Calculated properties

crystal	system	method	remark	result
clean tungsten (110) surface	reaction Hf(NMe2)4 → Hf(NMe2)3* + NMe2* (Hf(NMe2)4 = tetrakis(dimethylamido)hafnium) at a full inhibitor layer of iodoethane (bound by EtI → C2H4* + I* + ½ H2; 2.7 per nm²), less one molecule per cell,, 1.48 nm² periodic slab, gas held at 10 Pa	transition-state theory on r²SCAN+rVV10	not checked against measurements; from a constrained structure, not a true saddle; the inhibitors move aside, over an unknown barrier; the reference layer relaxed to a lower form; with estimated vibrations	log10 of the prefactor of the reaction from the adsorbed state in s⁻¹ (250 °C) 8.2; log10 of the rate constant of the reaction from the adsorbed state in s⁻¹ (250 °C) 0.9
non-crystalline Al$_{2}$O$_{3}$ with 7.2 surface OH groups per square nanometer	reaction [C4H10Si]H* + MoCl5 → [C4H10Si]MoCl4* + HCl at a full inhibitor layer of butylsilane (bound by SiH3(nBu) + H* → SiC4H11* + H2; 2.7 per nm²), less one molecule per cell,, 1.11 nm² periodic slab, gas held at 10 Pa	transition-state theory on r²SCAN+rVV10	not checked against measurements; one patch of a glass that a learned potential made; the slab has a lower form; with estimated vibrations	log10 of the prefactor of the reaction from the adsorbed state in s⁻¹ (400 °C) 13.9; log10 of the rate constant of the reaction from the adsorbed state in s⁻¹ (400 °C) 5.5
clean ruthenium (0001) surface	reaction [C2H2N3]H* + Ru(EtCp)2 → [C2H2N3]Ru(EtCp)* + EtCpH (Ru(EtCp)2 = bis(ethylcyclopentadienyl)ruthenium) at a full inhibitor layer of 1,2,4-triazole (bound by triazole → C2H3N3*; 3.8 per nm²), less one molecule per cell,, 1.57 nm² periodic slab, gas held at 10 Pa	transition-state theory on r²SCAN+rVV10	not checked against measurements; an unconfirmed saddle; with estimated vibrations	log10 of the prefactor of the reaction from the adsorbed state in s⁻¹ (250 °C) 12.8; log10 of the rate constant of the reaction from the adsorbed state in s⁻¹ (250 °C) -8.0
bare Cu(111)	reaction SiMe2(tBu)(NMe2) → SiMe2(tBu)* + NMe2* (SiMe2(tBu)(NMe2) = (tert-butyl)(dimethylamino)dimethylsilane), 0.88 nm² cell, gas at 10 Pa	transition-state theory on r²SCAN+rVV10	this method missed its lab check on sticking probabilities; with estimated vibrations	log10 of the prefactor of the reaction from the adsorbed state in s⁻¹ (250 °C) 11.7; log10 of the rate constant of the reaction from the adsorbed state in s⁻¹ (250 °C) -7.6
non-crystalline SiO$_{2}$ with 4.1 surface OH groups per square nanometer	reaction Ru(tmm)(CO)3 → Ru(tmm)(CO)2* + CO (Ru(tmm)(CO)3 = tricarbonyl(trimethylenemethane)ruthenium) at a full inhibitor layer of pivalic acid (bound by tBuCOOH + OH* → C5H9O2* + H2O; 2.8 per nm²), 1.45 nm² periodic slab, gas held at 10 Pa	transition-state theory on r²SCAN+rVV10	not checked against measurements; one patch of a glass that a learned potential made; the slab has a lower form; with estimated vibrations	log10 of the prefactor of the reaction from the adsorbed state in s⁻¹ (250 °C) 11.9; log10 of the rate constant of the reaction from the adsorbed state in s⁻¹ (250 °C) -12.8
bare TiN(100) surface	reaction [C2H5O]* + Ru(tmm)(CO)3 → [C2H5O]Ru(tmm)(CO)2* + CO (Ru(tmm)(CO)3 = tricarbonyl(trimethylenemethane)ruthenium) at a full inhibitor layer of ethanol (bound by EtOH → C2H5O* + ½ H2; 6.7 per nm²), less one molecule per cell,, 1.78 nm² periodic slab, gas held at 10 Pa	transition-state theory on r²SCAN+rVV10	not checked against measurements; from a constrained structure, not a true saddle; with estimated vibrations	log10 of the prefactor of the reaction from the adsorbed state in s⁻¹ (250 °C) 11.3; log10 of the rate constant of the reaction from the adsorbed state in s⁻¹ (250 °C) -24.0
non-crystalline HfO$_{2}$ with 6.7 surface OH groups per square nanometer	reaction O-[C4H12NSi]* + HfCpCl3 → O-Hf(C5H5)Cl2* + [C4H12NSi]Cl (HfCpCl3 = trichloro(cyclopentadienyl)hafnium) at a full inhibitor layer of bis(dimethylamino)dimethylsilane (bound by SiMe2(NMe2)2 + H* → SiC4H12N* + C2H7N; 1.7 per nm²), less one molecule per cell,, 1.19 nm² periodic slab, gas held at 10 Pa	transition-state theory on r²SCAN+rVV10	not checked against measurements; one patch of a glass that a learned potential made; with estimated vibrations	log10 of the prefactor of the reaction from the adsorbed state in s⁻¹ (250 °C) 13.1; log10 of the rate constant of the reaction from the adsorbed state in s⁻¹ (250 °C) -10.5
a-Si$_{3}$N$_{4}$ slab terminated by NH$_{2}$ (4.3 nm⁻²) and NH (4.3 nm⁻²)	reaction N-[C2H6ClSi]* + Hf(NMe2)4 → N-Hf(NMe2)3* + [C2H6ClSi]NMe2 (Hf(NMe2)4 = tetrakis(dimethylamido)hafnium) at a full inhibitor layer of dichlorodimethylsilane (bound by SiMe2Cl2 + H* → SiC2H6Cl* + HCl; 2.6 per nm²), 1.16 nm² periodic slab, gas held at 10 Pa	transition-state theory on r²SCAN+rVV10	not checked against measurements; from a constrained structure, not a true saddle; its edge-sharing tetrahedra may be unusually reactive; one patch of a glass that a learned potential made; the slab has a lower form; with estimated vibrations	log10 of the prefactor of the reaction from the adsorbed state in s⁻¹ (250 °C) 8.6; log10 of the rate constant of the reaction from the adsorbed state in s⁻¹ (250 °C) -36.1
clean molybdenum (110) surface	reaction [C4H9S]* + InMe3 → Me* + [C4H9S]InMe2* (InMe3 = trimethylindium) at a full inhibitor layer of butanethiol (bound by BuSH → C4H9S* + ½ H2; 5.9 per nm²), less one molecule per cell,, 1.54 nm² periodic slab, gas held at 10 Pa	transition-state theory on r²SCAN+rVV10	not checked against measurements; from a constrained structure, not a true saddle; with estimated vibrations	log10 of the prefactor of the reaction from the adsorbed state in s⁻¹ (250 °C) 10.8; log10 of the rate constant of the reaction from the adsorbed state in s⁻¹ (250 °C) 12.5
non-crystalline Ta$_{2}$O$_{5}$ with 4.7 surface OH groups per square nanometer	reaction Mo(C6H6)2 → Mo(C6H6)* + C6H6, 1.27 nm² periodic slab, gas held at 10 Pa	transition-state theory on r²SCAN+rVV10	this method missed its lab check on sticking probabilities; a lower path may exist; a structure isn't fully relaxed; one patch of a glass that a learned potential made; the products lie above the transition state; the slab has a lower form; with estimated vibrations	log10 of the prefactor of the reaction from the adsorbed state in s⁻¹ (250 °C) 11.9; log10 of the rate constant of the reaction from the adsorbed state in s⁻¹ (250 °C) -5.7
clean platinum (111) surface	reaction Hf(NMe2)4 → Hf(NMe2)3* + NMe2* (Hf(NMe2)4 = tetrakis(dimethylamido)hafnium) at a full inhibitor layer of aniline (bound by aniline → aniline*; 1.8 per nm²), 1.67 nm² periodic slab, gas held at 10 Pa	transition-state theory on r²SCAN+rVV10	not checked against measurements; an unconfirmed saddle; the inhibitors move aside, over an unknown barrier; with estimated vibrations	log10 of the prefactor of the reaction from the adsorbed state in s⁻¹ (250 °C) 11.7; log10 of the rate constant of the reaction from the adsorbed state in s⁻¹ (250 °C) -3.5
Cu$_{2}$O(100) with 5.6 bridging OH per 100 Å² (model for the native oxide on copper)	reaction O-H* + Ru(tmm)(CO)3 → O-Ru(CO)3(tmm·H)* (Ru(tmm)(CO)3 = tricarbonyl(trimethylenemethane)ruthenium) at a full inhibitor layer of aniline (bound by aniline + OH* → C6H6N* + H2O; 4.2 per nm²), less one molecule per cell,, 1.43 nm² periodic slab, gas held at 10 Pa	transition-state theory on r²SCAN+rVV10	not checked against measurements; from a constrained structure, not a true saddle; with estimated vibrations	log10 of the prefactor of the reaction from the adsorbed state in s⁻¹ (250 °C) 12.9; log10 of the rate constant of the reaction from the adsorbed state in s⁻¹ (250 °C) -4.0
silicon (100) surface, 2×1 dimer reconstruction, with one hydrogen atom on each dimer atom	reaction Si-H* + MoCl5 → Si-MoCl4* + HCl at a full inhibitor layer of butylphosphonic acid (bound by BuPO3H2 + H* → PC4H10O3* + H2; 5.1 per nm²), less one molecule per cell,, 1.18 nm² periodic slab, gas held at 10 Pa	transition-state theory on r²SCAN+rVV10	not checked against measurements; a higher saddle may lie on the way; an unconfirmed saddle; with estimated vibrations	log10 of the prefactor of the reaction from the adsorbed state in s⁻¹ (400 °C) 12.7; log10 of the rate constant of the reaction from the adsorbed state in s⁻¹ (400 °C) -8.8